Formula, Space group, Method, Volume [Å^3/atom]
CaAc₂Te₇, "Cmcm, no. 63", r2SCAN+rVV10, 33.5
Cu3TeI, P-3m1, r2SCAN+rVV10, 22.0
Ti₃NbPb₂C₂, "P3m1, no. 156", r2SCAN, 15.8
PtIrSe₄, "P2/m, no. 10", optB86b-vdW, 20.2